{"compound": "Hf2ZrC2N", "space_group": "Cm", "method": "DFT (r2SCAN)", "density [g/cm³]": 10.89, "mean distance to the nearest neighbour [Å]": 2.281, "lattice constant a [Å]": 16.99, "lattice constant b [Å]": 3.268, "lattice constant c [Å]": 5.664, "β of the conventional cell [°]": 109.5}
{"compound": "MgCdZnSe3(11-20) surface", "space_group": "P3m1", "system": "4.2-Å-thick slab", "method": "HISS", "calculated smallest direct gap [eV]": 3.713}